Simulation summary

According to learned potential, on a structure that it relaxed and DFT didn't, a (110)-oriented surface of Al5Sb3Te3 (Pmm2) has a MLIP adsorption energy of H (MLIP-relaxed structure, no DFT relaxation) of 0.17 eV.